DFT results

With Boltzmann equation in PET-MAD, on a structure that the potential relaxed and DFT didn't, we obtain for hafnium(IV) oxide (P4<sub>2</sub>/mnm) (temperature: 300, grain: 20) a κ<sub>l</sub>,avg (grain size 20 nm, 300 K, MLIP-BTE) of 9.03 W/(m K).
With Boltzmann equation in PET-MAD, on a structure that the potential relaxed and DFT didn't, we obtain for ZnGaON (P3m1) (temperature: 300, grain: 20) a κ<sub>l</sub>,avg (grain size 20 nm, 300 K, MLIP-BTE) of 11.06 W/(m K).
Calculations on zinc titanium nitride (P-4m2) (temperature: 300, grain: 20) with Boltzmann equation in PET-MAD, on a structure that the potential relaxed and DFT didn't yield a κ<sub>l</sub>,avg (grain size 20 nm, 300 K, MLIP-BTE) of 9.98 W/(m K).
With Boltzmann equation in PET-MAD, on a structure that the potential relaxed and DFT didn't, we obtain for ZnGa<sub>4</sub>P<sub>4</sub>S (R3m) (temperature: 300, grain: 20) a κ<sub>l</sub>,avg (grain size 20 nm, 300 K, MLIP-BTE) of 4.61 W/(m K).
With Boltzmann equation in PET-MAD, on a structure that the potential relaxed and DFT didn't, we obtain for NaBe<sub>4</sub>Al<sub>7</sub>O<sub>15</sub> (R3m) (temperature: 300, grain: 20) a κ<sub>l</sub>,avg (grain size 20 nm, 300 K, MLIP-BTE) of 4.64 W/(m K).
With Boltzmann equation in PET-MAD, on a structure that the potential relaxed and DFT didn't, we obtain for GeIr<sub>2</sub>S<sub>3</sub> (P2<sub>1</sub>) (temperature: 300, grain: 20) a κ<sub>l</sub>,avg (grain size 20 nm, 300 K, MLIP-BTE) of 2.59 W/(m K).
Calculations on FeAlB<sub>2</sub>O<sub>6</sub> (P312) (temperature: 300, grain: 20) with Boltzmann equation in PET-OMat, on a structure that the potential relaxed and DFT didn't yield a κ<sub>l</sub>,avg (grain size 20 nm, 300 K, MLIP-BTE) of 6.22 W/(m K).
Calculations on YHSe (P-6m2) (temperature: 300, grain: 20) with Boltzmann equation in PET-MAD, on a structure that the potential relaxed and DFT didn't yield a κ<sub>l</sub>,avg (grain size 20 nm, 300 K, MLIP-BTE) of 6.47 W/(m K).